Simulation summary

B3LYP-D4/C-PCM gives the F⁻-assisted hydrolysis of the Si–Si bond in the silicon cluster model Si(SiH3)F2-SiH3 in aqueous solution (3 further explicit waters, etchant at 1 mol/L, associative path) (remark: this method missed its lab check) a ΔG at 25 °C from the lower to the upper of the two points defining the ωB97M-V barrier of 72.6 kJ/mol.
B3LYP-D4/C-PCM predicts that Ge–Ge bond scission in GeH2(GeH3)-GeH3 (Ge cluster model) by aqueous HF2⁻ in the presence of NH4⁺ (3 further explicit waters, etchant at 1 mol/L, its parts already together, direct path with no adduct) (remark: this method missed its lab check; ωB97M-V's barriers for Ge and SiGe are far above those from measured etch rates) has a ΔG at 25 °C from the lower to the upper of the two points defining the ωB97M-V barrier of 162.3 kJ/mol.
B3LYP-D4/C-PCM gives hydrolytic Si–O bond scission of Si(OCH2CH3)3-OCH2CH3 by H3O⁺ in aqueous acid (3 further explicit waters, etchant at 1 mol/L, associative path) (remark: this method missed its lab check; probably too high, as the hydronium must stay beside the bond) a ΔG at 25 °C from the lower to the upper of the two points defining the ωB97M-V barrier of 85.0 kJ/mol.
B3LYP-D4/C-PCM gives the aqueous cleavage of the Si-Sb bond of SiH2(OH)-SbH2 (a cluster model of antimony-doped silicon) by HF (3 further explicit waters, etchant at 1 mol/L, associative path) (remark: this method missed its lab check) a ΔG at 25 °C from the lower to the upper of the two points defining the ωB97M-V barrier of 63.9 kJ/mol.
B3LYP-D4/C-PCM gives the reaction of the OH⁻ anion with GeCl(OH)2–OGeH3 (model compound for GeO2) that cleaves the Ge–O linkage in water (3 further explicit waters, etchant at 1 mol/L, associative path) (remark: this method missed its lab check) a ΔG at 25 °C from the lower to the upper of the two points defining the ωB97M-V barrier of 49.7 kJ/mol.
B3LYP-D4/C-PCM predicts that Ge–Ge bond cleavage in the SiGe cluster model GeH(SiH3)2-GeH3 by OH⁻ in aqueous solution (3 further explicit waters, etchant at 1 mol/L, direct path with no adduct) (remark: this method missed its lab check; ωB97M-V's barriers for Ge and SiGe are far above those from measured etch rates) has a ΔG at 25 °C from the lower to the upper of the two points defining the ωB97M-V barrier of 116.0 kJ/mol.
B3LYP-D4/C-PCM predicts that the breaking of the silicon-silicon bond in SiH(SiH3)2-SiH3 (a molecular model of silicon) by liquid water (3 further explicit waters, in pure water, direct path with no adduct) (remark: this method missed its lab check) has a ΔG at 25 °C from the lower to the upper of the two points defining the ωB97M-V barrier of 156.3 kJ/mol.
B3LYP-D4/C-PCM gives the oxidative reaction of CH3C(O)OOH with the Si–Si linkage of the silicon model cluster Si(SiH3)(OH)2–SiH3 in aqueous medium (3 further explicit waters, etchant at 1 mol/L, multistep oxidation) (remark: this method missed its lab check) a ΔG at 25 °C from the lower to the upper of the two points defining the ωB97M-V barrier of 57.7 kJ/mol.
B3LYP-D4/C-PCM gives the neutral hydrolysis of the Si–H bond of SiGe in aqueous media (cluster model: Si(GeH3)(SiH3)(OH)–H) (3 further explicit waters, in pure water, direct path with no adduct) (remark: this method missed its lab check) a ΔG at 25 °C from the lower to the upper of the two points defining the ωB97M-V barrier of 115.8 kJ/mol.
B3LYP-D4/C-PCM predicts that attack by H2O2, with retention of its O–O bond, that ruptures the Si–O bond of a Si(OH)2F-OSi(OH)3 cluster representing SiO2 in aqueous medium (3 further explicit waters, etchant at 1 mol/L, associative path) (remark: this method missed its lab check) has a ΔG at 25 °C from the lower to the upper of the two points defining the ωB97M-V barrier of 72.8 kJ/mol.
B3LYP-D4/C-PCM gives aqueous-phase Ga–P bond scission in the GaP cluster model Ga(OH)2(H2O)-PH2 by CH3COOH (3 further explicit waters, etchant at 1 mol/L, a path on which the metal first binds the new group) (remark: this method missed its lab check; the metal has fewer neighbors than in many solids, so may react far more easily than its film; the metal may hold too few waters; ωB97M-V's barriers on metals are below measured ones) a ΔG at 25 °C from the lower to the upper of the two points defining the ωB97M-V barrier of 60.2 kJ/mol.
B3LYP-D4/C-PCM gives the breaking of the Si–C bond in Si(CH2SiH3)2(OH)-CH2SiH3 (model cluster for SiC or SiCO) by aqueous HF (3 further explicit waters, etchant at 1 mol/L, dissociative path) (remark: this method missed its lab check) a ΔG at 25 °C from the lower to the upper of the two points defining the ωB97M-V barrier of 153.1 kJ/mol.